Calculated properties

| crystal | symmetry | case | theory | result |
|---|---|---|---|---|
| titanium molybdenum nitride (Ti4MoN5) | C2/m, No. 12 | - | r2SCAN+rVV10 | density of states within about 0.4 eV of the Fermi energy 0.389 states/eV per atom |
| In2TeSe | R3m, No. 160 | 2D sheet, 3 ML | PBE+D3(BJ) | cleaving energy 0.32 J m⁻² |